First-principles data

Q: What does RPBE on r2SCAN geometries give for one impact of a neutral 25 eV Ar atom on α-quartz SiO2(0001) with 9.7 geminal silanols/nm² and 5.6 added HCl/nm² (incident along the normal, on a line that passes 1.41 Å from Cl 2.6 Å above the top and 1.92 Å from H 2.7 Å above the top, slab at 0 K, at the moment of the greatest force on the projectile) (remark: not checked against measurements; one trajectory, not a mean)?
A: The P.E. w.r.t. the resting slab and a non-interacting projectile is 5.89 eV.